Calculated properties

r2SCAN predicts that an O atom (bonded to 1 In and 2 Ga; 3.51 Å from the defect) at an O vacancy (charge +2; the missing O was bonded to 3 In; nearest metals In at 2.2 Å, In at 2.3 Å, In at 2.5 Å, In at 3.4 Å and In at 3.4 Å) in amorphous indium gallium oxide with an atomic In:Ga ratio of 2:1 (remark: such values missed their lab check; a learned potential made the glass; the sign means little, as η is near 1) has a C_Q(¹⁷O) of -4.73 MHz and a quadrupolar asymmetry of 0.95.